Calculated properties

When AsInNi6 (space group No. 123) (-1% isotropic strain within the (001) plane) is calculated with DFT (PBE) (remark: doubtful), the DOS within ~0.2 eV of EF is 0.623 states/eV per atom.

When TiW (space group No. 65) ((010) biaxial strain, ε∥ = +1.6%, ε⊥ = 0) is calculated with DFT (PBE), the DOS within ~0.2 eV of EF is 1.461 states/eV per atom, the ⟨vF⟩ is 3.801 10⁵ m/s, the E_strain is 9.993 meV atom⁻¹ and the average in-plane normal stress (+ tensile, − compressive) is 6.473 GPa.

When ordered Ta0.5Nb0.5N (space group No. 187) is calculated with vdW-DF-C09, the DOS within ~0.2 eV of EF is 0.072 states/eV per atom.

We ran DFT (PBEsol) on Mn2SnV (space group No. 225) and found that its DOS within ~0.2 eV of EF is 0.627 states/eV per atom, its ⟨vF⟩ is 2.305 10⁵ m/s, its spin polarization around the Fermi energy is -82.01 %, its Hill shear modulus is 94.61 GPa, its modulus of elasticity (Hill average) is 247.2 GPa and its C11 is 315.6 GPa.

We ran AM05 on InN (space group No. 187) and found that its DOS within ~0.2 eV of EF is 0.200 states/eV per atom, its ⟨vF⟩ is 3.999 10⁵ m/s and its energy difference ΔE with respect to the wurtzite phase is 543.5 meV atom⁻¹.

We ran LDA (VWN)+SOC on δ-NW (space group No. 187) and found that its DOS within ~0.2 eV of EF is 0.521 states/eV per atom and its ⟨vF⟩ is 6.685 10⁵ m/s.

We ran DFT (PBEsol) on ZrAlCSi (space group R3m) and found that its DOS within ~0.2 eV of EF is 0.413 states/eV per atom and its ⟨vF⟩ is 4.610 10⁵ m/s.

We ran DFT (r2SCAN) on a sheet of ordered YCI0.5Br0.5 and found that its DOS within ~0.2 eV of EF is 0.303 states/eV per atom.